Calculated properties

According to r2SCAN meta-GGA, diffusion of the interstitial H along the Σ5 (310)[001] symmetric tilt grain boundary in rock-salt TiN (remark: not checked against measurements) has a segregation energy from the same defect in bulk TiN (negative if bound) of -2.56 eV.